First-principles data

* Au₃Cu₃Sn₂ (space group #187), +2% equibiaxial strain in (0001): PET-OMat-S (machine-learned potential) strain-induced change in total energy 2.339 meV per atom, average in-plane stress (σxx + σyy)/2 (tensile > 0) 0.992 GPa
* Ag3NbS4 (space group P-43m): GGA-PBEsol G_VRH 14.63 GPa, Young's modulus E in the Hill approximation 37.73 GPa, elastic tensor component C11 66.31 GPa, elastic tensor component C12 11.66 GPa, elastic tensor component C44 9.37 GPa
* Sc2InN3 (space group Immm): GGA-PBE softest optical mode frequency at q = 0 (negative if unstable) 129.3 cm⁻¹, average electronic part of the relative permittivity 9.550, static refractive index n(0) averaged over directions 3.090
* Ba4Zr3TiO12 (space group P4/mmm): r²SCAN a 4.165 Å, unit-cell edge length c 16.57 Å, mass per unit volume 6.142 g cm⁻³, average nearest-neighbor distance 2.224 Å